| formula | space group | case | theory | remark | log10 of the equilibrium pairing constant (the pairs' concentration over the product of the lone atoms', all per host atom, in dilute solution at 100 °C) | log10 of the equilibrium pairing constant (the pairs' concentration over the product of the lone atoms', all per host atom, in dilute solution at 400 °C) |
|---|---|---|---|---|---|---|
| Cu | Fm-3m | S-S pair (S on Cu's site), 108-site supercell | RPBE on rescaled r2SCAN geometries | not checked against measurements; the two sharing one site, which wasn't tried, may be lower; the interaction reaches far, so further shells and periodic images may matter; only an order of magnitude, with no vibrational entropy | 5.3 | 3.3 |